[RPBE on r2SCAN geometries] Al2Au [Fm-3m], Ag in solid solution, chemical potentials bounded by the elemental phases or spontaneous vacancy formation, competing compounds not considered (remark: the same calculation in r2SCAN missed its lab check): equilibrium Ea for Al-vacancy-assisted diffusion from the ground-state site, Au-rich = 1.64 eV, equilibrium Ea for Al-vacancy-assisted diffusion from the ground-state site, Al-rich = 3.02 eV
[PBEsol on r2SCAN geometries] NbAl3 [I4/mmm], dissolved Fe, rich limits set by the pure elements or spontaneous vacancies, ignoring other compounds (remark: the same calculation in r2SCAN missed its lab check): equilibrium Ea for Al-vacancy-assisted diffusion from the ground-state site, Nb-rich = 2.85 eV, equilibrium Ea for Al-vacancy-assisted diffusion from the ground-state site, Al-rich = 5.05 eV